crystal & case & functional & remark & reactive adsorption energy from the gas (negative if exothermic) [eV] \\
\hline
OH adsorbed on β-Si3N4(0001) with 6.0 Cl and 6.0 NH per nm² & coverage 0.67 per nm², reacted: its O on 1 Si, Cl came loose from the slab, and in the surface 1 Si-Cl bond opened & RPBE-D3//r²SCAN+rVV10 & not checked against measurements; other products may be lower & -1.50 \\
NF3 on hydroxyl-covered wurtzite ZnO(0001), bridging OH density 5.6 nm⁻² & coverage 0.92 per nm², reacted: split into NO (with O from the surface, on O) and 3 × F (on Zn), 3 F-N bonds opened & rev-vdW-DF2//r²SCAN+rVV10 & not checked against measurements; the slab has an unscreened polarization field; other products may be lower & -5.75 \\
Cl2(ads) on bare monoclinic-phase HfO2(001) & coverage 0.95 per nm², reacted: split into Cl (on Hf) and Cl (on O), 1 Cl-Cl bond opened & RPBE-D3//r²SCAN+rVV10 & not checked against measurements; the surface is metastable, as it has a lower form; other products may be lower & -1.67 \\
HBr on hydroxylated α-Al2O3(0001) (5.1 terminal OH, 5.1 bridging OH per nm²) & coverage 0.73 per nm², reacted: split into Br (on Al) and H (on O), 1 Br-H bond opened & rev-vdW-DF2//r²SCAN+rVV10 & not checked against measurements; other products may be lower & -1.07 \\
ZnEt2 adsorbed on hydroxylated rutile SnO2(110), with 4.7 terminal OH and 4.7 bridging OH per nm² & coverage 0.78 per nm², reacted: split into ZnC2H5 (on O) and C2H5 (on O), 1 Zn-C bond opened & rev-vdW-DF2//r²SCAN+rVV10 & not checked against measurements; electrons probably enter the slab's conduction band, so it's sensitive to the cell and method; depends on the slab's thickness; other products may be lower & -1.55 \\
SiH2Cl2 adsorbed on bare Si(111), with adatoms and rest atoms (2×2) & coverage 0.65 per nm², reacted: split into SiH2Cl (on Si) and Cl (on Si), 1 Si-Cl bond opened & RPBE-D3//r²SCAN+rVV10 & the same calculation in r2SCAN+rVV10 missed its lab check; other products may be lower & -1.87 \\
O3 on the bare (001) surface of anatase TiO2 & coverage 0.78 per nm², reacted: split into O2 (on O and Ti) and O (on O and Ti), 1 O-O bond opened & ωB97M-V//r²SCAN+rVV10 & the real surface's reconstruction is left out; the surface is metastable, as it has a lower form; other products may be lower & -1.96 \\
AlEt3 adsorbed on fluorinated bixbyite In2O3(111), with 3.4 bridging F per nm² & coverage 0.56 per nm², reacted: its Al on 1 F and 1 O, rearranged, and in the adsorbate 1 Al-C bond opened and 1 C-C bond formed, and in the surface 1 In-F bond opened & RPBE-D3//r²SCAN+rVV10 & not checked against measurements; electrons probably enter the slab's conduction band, so it's sensitive to the cell and method; counts from the monomer, though the vapour can be largely dimers; other products may be lower & -3.51 \\
Ta(NMe2)5 adsorbed on Ge(100)-(2×1), with one H on each dimer atom & coverage 0.78 per nm², reacted: TaC10H31N5 (with H from the surface, on Ge) & RPBE-D3//r²SCAN+rVV10 & not checked against measurements; other products may be lower & -1.15 \\
SiH3[N(CH3)2] adsorbed on clean IrO2(110) & coverage 0.83 per nm², reacted: split into SiC2H7N (on Ir and O), H (on O) and H (on Ir), 2 Si-H bonds opened & r²SCAN+rVV10 & this method missed its lab check; the thin slab distorts; other products may be lower & -6.60 \\
HNMe2 adsorbed on GaAs(110), with one OH on each top Ga and one H on each top As & coverage 0.74 per nm², reacted: C2H8N (with H from the surface, unbound) & r²SCAN+rVV10 & not checked against measurements; the surface is metastable, as it has a lower form; other products may be lower & -1.68 \\
F2 on GaN(0001) terminated by a 3:1 mix of NH2 and NH3 on the top Ga atoms & coverage 0.95 per nm², reacted: split into F (unbound) and F (on Ga), 1 F-F bond opened & ωB97M-V//r²SCAN+rVV10 & not checked against measurements; the slab has an unscreened polarization field; other products may be lower & -5.19 \\
InMe3 adsorbed on α-cristobalite SiO2(101) with 4.9 OCH3 per nm² & coverage 0.61 per nm², reacted: split into InC2H6 (on O) and C2H6 (with CH3 from the surface, unbound), 1 In-C bond opened & ωB97M-V//r²SCAN+rVV10 & not checked against measurements; other products may be lower & -2.35 \\
NO adsorbed on Si0.5Ge0.5(100) with OH on the Si and H on the Ge of each dimer, on alternate sides of the row & coverage 0.82 per nm², reacted: its N on 1 Ge and 1 Si, inserted into a surface bond, and in the surface 1 Ge-Si bond opened & r²SCAN+rVV10 & not checked against measurements; one random arrangement of the alloy; other products may be lower & -1.52 \\
SiMe3(NMe2) adsorbed on bare tetragonal SrTiO3(001), TiO2-ended & coverage 0.83 per nm², reacted: split into SiC4H12N (on O and Ti) and CH3 (on Ti), 1 Si-C bond opened & ωB97M-V//r²SCAN+rVV10 & not checked against measurements; the real surface's reconstruction is left out; other products may be lower & -1.90 \\